Computed values

reaction Co(SiH3)(g) + e⁻ → Co(g) + SiH3⁺(g) + 2e⁻ | B2GP-PLYP-D3(BJ)//ωB97X-D3(BJ) (remark: not checked against measurements) | thermodynamic threshold energy at 0 K 10.52 eV
gas-phase DEA reaction C3F6 + e⁻ → CF3CFCF⁻ + F, parent molecule: hexafluoropropene | PBE0-D3(BJ)//ωB97X-D3(BJ) (remark: not checked against measurements) | thermodynamic threshold energy at 0 K 2.78 eV